DFT results

formula, space group, method, result
V5MoAl2, No. 115, r2SCAN, field gradient Vzz (Mo) 19.0 ×10²¹ V/m²; field gradient's asymmetry (Mo) 0.00; quadrupole coupling size (Mo) 10.1 MHz; highest NQR line (Mo) 3.03 MHz; field gradient Vzz (Al) 0.08 ×10²¹ V/m²; field gradient's asymmetry (Al) 0.47
CH3NH3InI3, Pm, r2SCAN+rVV10, field gradient Vzz (N) 1.09 ×10²¹ V/m²; field gradient's asymmetry (N) 0.48; quadrupole coupling size (N) 0.539 MHz; highest NQR line (N) 0.469 MHz; field gradient Vzz (In) 2.57 ×10²¹ V/m²; field gradient's asymmetry (In) 0.00